First-principles data

Compound	Space group	Method	Remark	net spin moment [μB per atom]
ordered In0.2Al0.8As	I-4	r²SCAN+rVV10	-	0.0
KLa2TaO6	P2_1/c	r2SCAN	-	0.0
EuB2O3F2	Pnc2	r²SCAN+rVV10	the magnetic order is undecided	0.9
Zn3GaAlSe6	R3	r²SCANh	-	0.0
LiLaSnP2	P21/c	r2SCAN	-	0.0
NaCaBr3	R-3	r²SCAN+rVV10	-	0.0
TlBa2SbO6	Fm-3m	PBE	-	0.0
LaIrGe	I4_1md	r2SCAN	-	0.0
KMnZnSb2	I-4m2	r2SCAN	-	0.8
Ca6Sn2Ge	P-62m	r2SCAN	-	0.0
TlPbBiF6	Imm2	r2SCAN	-	0.0
Li2SrEuBi2	P-3m1	r2SCAN	the magnetic order is undecided	0.0
HeFe2F6	Fm-3m	HSE06	-	0.0
ErAs	P6_3/mmc	r2SCAN	4f moments left out	0.0
vacancy-ordered double perovskite Cs2WCl6	Fm-3m	PBE	-	0.2
Cu4TiS4	I-42m	r²SCANh	-	0.0
CaAgVO4	Imma	r²SCAN+U	-	0.0
LiBe2BS4	Pc	PBE	-	0.0
CsPbF3	R-3c	r²SCAN+rVV10	-	0.0
HgB3O5	P-1	r²SCAN+rVV10	-	0.0
KRu4O8	I4/m	PBE	-	0.0
Re2NiRu	Cmcm	r2SCAN	-	0.0
ScPt2Si	P6_3/mmc	r2SCAN	-	0.0
AgFe2GaTe4	I-42m	r²SCAN+rVV10	-	0.0